Computed values

## N in place of one Ru atom 0.7 Å below the Ru(10-10) surface, N relaxes off the site
BEEF-vdW on rescaled rev-vdW-DF2 geometries results
remark: the same calculation in rev-vdW-DF2 missed its lab check on pure metals; metastable, as the impurity lies lower away from the site
substitution energy (N taken from gaseous NH3 minus 3/2 H2, Ru returned to solid Ru): 1.82 eV
segregation energy (from the like site 4.6 Å deep, negative if this site is favored): -2.30 eV

## substitutional O at the Si site 1.4 Å below the Si-terminated (011) surface of MnP-type RhSi, c > a > b cell setting, O does not stay on the site when relaxed
rev-vdW-DF2 results
remark: this method missed its lab check on pure metals
substitution energy (O taken from gaseous H2O minus H2, Si returned to solid Si): 2.83 eV
segregation energy (from the like site 4.2 Å deep, negative if this site is favored): -1.05 eV

## substitutional C on one Si site 0.4 Å below the Si-terminated ZrSi2(021) surface, axes c < a < b, C relaxes off the site
BEEF-vdW on rescaled rev-vdW-DF2 geometries results
remark: the same calculation in rev-vdW-DF2 missed its lab check on pure metals; metastable, as the impurity lies lower away from the site
substitution energy (C taken from gaseous CH4 minus 2 H2, Si returned to solid Si): 3.24 eV
segregation energy (from the like site 5.3 Å deep, negative if this site is favored): -1.13 eV

## Si in place of one Pd atom in the top plane of the Pd(111) surface
RPBE on rescaled rev-vdW-DF2 geometries results
remark: the same calculation in rev-vdW-DF2 missed its lab check on pure metals
substitution energy (Si taken from solid Si, Pd returned to solid Pd): -2.01 eV
segregation energy (from the like site 4.5 Å deep, negative if this site is favored): -0.18 eV

## F in place of one Al atom 1.1 Å below the Al-terminated Al3Ti(110) surface, F relaxes off the site
r2SCAN+rVV10 on rescaled rev-vdW-DF2 geometries results
remark: the same calculation in rev-vdW-DF2 missed its lab check on pure metals
substitution energy (F taken from gaseous HF minus ½ H2, Al returned to solid Al): 0.69 eV
segregation energy (from the like site 4.0 Å deep, negative if this site is favored): -0.99 eV

## substitutional Ge impurity at a lattice site 2.3 Å beneath the (111) surface of Pt
rev-vdW-DF2 results
remark: this method missed its lab check on pure metals
substitution energy (Ge taken from solid Ge, Pt returned to solid Pt): -1.00 eV
segregation energy (from the like site 4.6 Å deep, negative if this site is favored): -0.19 eV

## As in place of one Ti atom 1.3 Å below the Al-terminated γ-TiAl(110) surface, indices of the four-atom cell
rev-vdW-DF2 results
remark: this method missed its lab check on pure metals
substitution energy (As taken from gaseous AsH3 minus 3/2 H2, Ti returned to solid Ti): -1.25 eV
segregation energy (from the like site 4.2 Å deep, negative if this site is favored): -0.49 eV

## O substituting for one Nb atom at a depth of 0.7 Å in Si-terminated NbSi2(10-12), optimized geometry has O off its nominal site
rev-vdW-DF2 results
remark: this method missed its lab check on pure metals; a host atom moved far off its site; metastable, as the impurity lies lower away from the site
substitution energy (O taken from gaseous H2O minus H2, Nb returned to solid Nb): 1.78 eV
segregation energy (from the like site 4.1 Å deep, negative if this site is favored): -2.23 eV